According to LAK ΔSCF on r²SCAN geometries, an In atom (with a share of the trapped electrons; neighbours O at 2.08, 2.15, 2.19 and 2.35 Å; nearest metal In at 2.93 Å; 2.26 Å from the defect) at interstitial H (charge -1; as a hydroxyl; nearest metals Zn at 2.2 Å, In at 2.3 Å, In at 2.4 Å, In at 2.6 Å and Zn at 2.7 Å) in amorphous In-Zn oxide (In:Zn = 2:1) (remark: not checked against measurements; a learned potential made the glass; it may ionize in a larger cell; metals trap two of the electrons, and in HSE06 such forms are almost never as stable as charge +1; includes a lasting rearrangement of the glass; without the cell's charged background, about 0.2 eV higher per unit of positive charge) has a XPS chemical shift ΔE$_{b}$ of the In 3d level relative to its mean in the defect-free film of -0.71 eV. According to LAK ΔSCF on r²SCAN geometries, an In atom (neighbours O at 2.05, 2.10, 2.14 and 2.35 Å; H at 1.80 Å; nearest metal Ga at 3.15 Å; 1.8 Å from the defect) at interstitial H (charge -1; as H on metal; nearest metals In at 1.8 Å, In at 2.0 Å, Ga at 3.1 Å, Ga at 3.5 Å and Ga at 3.7 Å) in amorphous In-Ga mixed oxide with a molar In-to-Ga ratio of 1:1 (remark: not checked against measurements; a learned potential made the glass; usually not the lowest form at this charge; without the cell's charged background, about 0.2 eV higher per unit of positive charge) has a XPS chemical shift ΔE$_{b}$ of the In 3d level relative to its mean in the defect-free film of 0.01 eV. According to r²SCAN ΔSCF, an In atom (with a share of the trapped electrons; neighbours O at 2.08, 2.11 and 2.18 Å; nearest metal Ga at 2.71 Å; 1.66 Å from the defect) at an O vacancy (charge 0; the missing O was bonded to 2 In and 1 Ga; nearest metals Ga at 1.5 Å, In at 1.7 Å, In at 2.5 Å, Ga at 2.8 Å and Zn at 3.1 Å) in amorphous In-Ga-Zn oxide (In:Ga:Zn = 2:3:1) (remark: not checked against measurements; a learned potential made the glass) has a XPS chemical shift ΔE$_{b}$ of the In 3d level relative to its mean in the defect-free film of -0.29 eV. At the LAK ΔSCF on r²SCAN geometries level, an In atom (with a share of the trapped electrons; neighbours O at 2.11, 2.12 and 2.15 Å; nearest metal In at 2.75 Å; 1.8 Å from the defect) at an O vacancy (charge 0; the missing O was bonded to 4 In; nearest metals In at 1.8 Å, In at 2.1 Å, In at 2.3 Å, In at 2.7 Å and Ga at 3.7 Å) in amorphous In-Ga mixed oxide with a molar In-to-Ga ratio of 2:1 (remark: not checked against measurements; a learned potential made the glass) shows a XPS chemical shift ΔE$_{b}$ of the In 3d level relative to its mean in the defect-free film of -0.02 eV. At the HSE06 ΔSCF on r²SCAN geometries level, an In atom (neighbours O at 2.03, 2.18, 2.22, 2.24, 2.24 and 2.32 Å; nearest metal In at 3.19 Å; 2.56 Å from the defect) at interstitial H (charge +1; as a hydroxyl; nearest metals Zn at 2.5 Å, In at 2.6 Å, In at 2.7 Å, In at 2.9 Å and In at 3.1 Å) in amorphous In-Zn mixed oxide with a molar In-to-Zn ratio of 5:1 (remark: not checked against measurements; a learned potential made the glass; without the cell's charged background, about 0.2 eV higher per unit of positive charge) shows a XPS chemical shift ΔE$_{b}$ of the In 3d level relative to its mean in the defect-free film of -0.18 eV. According to LAK ΔSCF on r²SCAN geometries, an In atom (with a share of the trapped electrons; neighbours O at 2.15, 2.24 and 2.32 Å; nearest metal Ga at 2.67 Å; 4.01 Å from the defect) at interstitial H (charge -1; as a hydroxyl; nearest metals Ga at 2.4 Å, In at 2.7 Å, Ga at 2.8 Å, Ga at 3.0 Å and Ga at 3.0 Å) in amorphous oxide with a metal composition of In:Ga:Zn = 3:2:1 (remark: not checked against measurements; a learned potential made the glass; metals trap two of the electrons, and in HSE06 such forms are almost never as stable as charge +1; without the cell's charged background, about 0.2 eV higher per unit of positive charge) has a XPS chemical shift ΔE$_{b}$ of the In 3d level relative to its mean in the defect-free film of -0.31 eV.